DFT results

[HSE06 hybrid DFT] hexagonal GaN, O–N complex (O_N–N_i) (remark: the host may rearrange around O_N–N_i(+1)): charge-state transition level (0/+) referenced to the VBM = 1.39 eV, charge-state transition level (0/+) under the CBM = 1.80 eV
[r2SCAN+rVV10 with HSE06 band edges] zinc-blende CdSe, Cd interstitial, in the growth that favours it most (remark: further charges may be stable): E_form at the VBM (q = +2) = -1.04 eV, E_form at the VBM (q = +1) = 0.42 eV, E_form at the VBM (q = 0) = 1.93 eV